Simulation summary

LiAcTl₂ (space group Fm-3m) | r²SCAN | volume 29 Å3/atom
CdMn₄O₅ (space group I4/m) | r2SCAN+U | ΔEf -1.8 eV per atom
Rb₂Ag₂SiTe₄ (space group P2/c) | HSE06 | calculated lowest direct bandgap 2.09 eV
PbSeBr₆ (space group R-3) | r2SCAN+rVV10 | net magnetic moment μ 0.0 μB per atom
NaCaBiI6 (space group P312) | vdW-DF-cx | volumetric mass density 4.66 g/cm³
LaYRu3Si3 (space group P4/nmm) | r²SCAN | volume 18 Å3/atom
CsPt2Zn2 (space group I4/mmm) | r²SCAN | volumetric mass density 10.11 g/cm³ | cohesive energy of the solid 3.19 eV per atom | electronic density of states at the Fermi level N(EF) 0.31 per eV per atom
Na5Al2P (space group P-6m2) | LAK | calculated band-gap energy 0.0 eV
NaFeO₃ (space group Pnma) | PBE | volume 10 Å3/atom
K₃YF₆ (space group P2₁/c) | r²SCAN | volume 18 Å3/atom
TmHf₄Ni₅ (space group Cmmm) | r²SCAN (remark: 4f moments left out) | net magnetic moment μ 0.0 μB per atom
K₂NiVF₆ (space group Fm-3m) | r2SCAN+U | ΔEf -2.9 eV per atom